Formula	Symmetry	Case	Method	Remark	Result
amorphous ZrO2	-	one triplet O2 molecule, at one cell's lowest site, centred 1.92 Å from the nearest atom of the undisturbed glass, closest contact O to Zr 2.37 Å	rev-vdW-DF2 on r2SCAN+rVV10 geometries	not checked against measurements; a learned potential made the glass; the search can miss sites where the gas takes an electron or reacts	solution energy (from the free gas, negative if bound) 0.88 eV
cubic Mo<sub>3</sub>Si	Pm-3n, #223	Ni substituting for Mo (NiMo)	RPBE on r2SCAN geometries	not checked against measurements	solution energy (against bulk Ni and bulk Mo) 1.15 eV
Ag interstitial in amorphous SiBCN with an H content of 8%	-	charge q = -1, E<sub>F</sub> − E<sub>VBM</sub> = E<sub>g</sub>/2, mean of the per-cell minimum-energy sites	DFT (r2SCAN)	not checked against measurements; the glass is a bond-switching model; the guest binds to a flaw of the glass in some cells	solution energy (against bulk Ag) 0.73 eV; solution energy (against a free Ag atom) -2.14 eV
La interstitial in a-Si<sub>4</sub>O<sub>5</sub>N<sub>2</sub>	-	charge q = +1, E<sub>F</sub> − E<sub>VBM</sub> = E<sub>g</sub>/2, mean of the per-cell minimum-energy sites	r2SCAN+rVV10 on r2SCAN geometries	not checked against measurements; a learned potential made the glass	solution energy (against bulk La) -3.10 eV; solution energy (against a free La atom) -7.32 eV